DFT results

Ga5AlSb6 (P3m1) (4.5 GPa) was studied in r2SCAN, where its mean electron mass equals 0.11 m_e. RuNi6Al (P4/mmm) was studied in SevenNet-0 (machine-learned potential), where its lowest optical phonon at the zone centre (negative if imaginary) equals 127.8 cm⁻¹. Within PBEsol, B2CS (R3m) (-2.4% (11-20) biaxial strain) is found to have an energy relative to the unstrained cell of 13.98 meV/atom and a mean in-plane stress, positive in tension of -10.94 GPa. SnGe7 (Cm) (2 GPa) was studied in rSCAN, where its density of states within about 0.2 eV of the Fermi level equals 0.013 states/eV per atom.